Computed values

crystal	space group	system	functional	remark	result
D022 TiAl3	-	under uniaxial strain of +2% in the [110] direction, other dimensions fixed	MACE-MPA-0 (machine-learned potential)	-	strain energy 5.379 meV/atom; σ_uniaxial (tensile > 0) 5.330 GPa
zinc-blende GaP	F-43m	+1% biaxial strain in the (001) plane, other dimensions held	GFN1-xTB (tight binding)	-	strain energy 2.141 meV/atom; direction-averaged in-plane stress σip (positive for tension) 1.519 GPa
zincblende AlAs	-	-1.2% axial strain in the [110] direction	GFN1-xTB (tight binding)	-	strain energy 0.784 meV/atom; σ_uniaxial (tensile > 0) -0.979 GPa
face-centered cubic La	-	+1% (001) biaxial strain	DFT (r2SCAN)	doubtful	strain energy 0.725 meV/atom
wurtzite InN	P63mc	+3.6% biaxial strain in the (0001) plane, other dimensions held	DFT (PBE)	-	strain energy 33.87 meV/atom; direction-averaged in-plane stress σip (positive for tension) 8.877 GPa
Rb2PtC2	P-3m1	+3% (0001) biaxial strain	PET-OMat-S (machine-learned potential)	-	strain energy 7.832 meV/atom; direction-averaged in-plane stress σip (positive for tension) 1.440 GPa
antifluorite K2S	-	+1% axial strain in the [111] direction	DFT (PBEsol)	-	strain energy 0.214 meV/atom; σ_uniaxial (tensile > 0) 0.231 GPa
rocksalt LiF	-	+0.5% axial strain in the [001] direction	PET-OMAD-S (machine-learned potential)	-	strain energy 0.065 meV/atom; σ_uniaxial (tensile > 0) 0.531 GPa
BaMg2Sb2	P-3m1	+1.6% (0001) biaxial strain	PET-OMAD-S+D3(BJ) (machine-learned potential)	-	strain energy 3.746 meV/atom; direction-averaged in-plane stress σip (positive for tension) 1.180 GPa
O3-NaRhO2	R-3m	biaxially strained by +3% in the (0001) plane, cell otherwise fixed	PET-MAD-S 1.6 (machine-learned potential)	-	strain energy 19.10 meV/atom; direction-averaged in-plane stress σip (positive for tension) 8.994 GPa
rocksalt SrSe	-	under +6.75% shear between [001] and [110]	PET-OMAD-S (machine-learned potential)	-	strain energy 8.236 meV/atom; σ_shear 1.333 GPa
body-centered cubic Na	-	under +1.12% shear between [110] and [001]	MACE-MPA-0 (machine-learned potential)	-	strain energy 0.087 meV/atom; σ_shear 0.068 GPa